According to GGA-PBE, GeO8SiSn2 in Cmm2 (+1% biaxial strain in the (001) plane) has a V/N of 10.8 Å^3/atom. At the HSE level, LiMnF3 in Pccn shows a maximum site-projected spin moment of 4.649 μ_B. According to GGA-PBE, AuBr6InRb2 in Fm-3m (on the lattice of Rb2AuInI6) has a calculated bandgap energy of 0.00 eV. At the GGA-PBE level, Al6HfO12Sr in C2 (-0.75% biaxial strain in the (001) plane) shows a calculated E_g (direct) of 3.475 eV. At the MACE-MPA-0 (machine-learned potential) level, Ca2O6TiZr in Fm-3m (remark: without LO-TO splitting) shows a highest Γ-point phonon frequency of 860 cm^-1. According to DFT-LDA, HgMgO4Zn2 in P3m1 has a formation energy from the elements of -1.65 eV/atom. At the PET-OMAD-S (machine-learned potential) level, Au5Hg in P3m1 (remark: without LO-TO splitting) shows a highest Γ-point phonon frequency of 151 cm^-1. According to GGA-PBE, Co2GeSi in P4/mmm has a formation energy from the elements of -0.22 eV/atom. According to GGA-PBEsol, MgCdSn2O6 in R3 (-0.75% biaxial strain in the (10-10) plane) has a unit cell dimension c of 14.32 Å, a ρ_calc of 6.492 g/cm3, a ⟨d_NN⟩ of 2.065 Å, a distance from tin to the closest atom in its first coordination shell of 2.040 Å, a maximum first-shell bond length around tin of 2.134 Å and an out-of-plane strain ε_⊥ for the (10-10) orientation of 0.605 %. According to DFT-LDA, Hf2NbO8Zr in Amm2 (+4.5% shear strain between [001] and [010]) (remark: doubtful) has a DOS within ~0.4 eV of E_F of 0.308 states/eV per atom. According to GGA-PBEsol, NbRu3TaTi in Amm2 (-2.4% biaxial strain in the (010) plane) has a V/N of 14.7 Å^3/atom. According to MACE-MPA-0 (machine-learned potential), Mn2FePtNi12 in Pmmm has a formation energy from the elements of -0.09 eV/atom.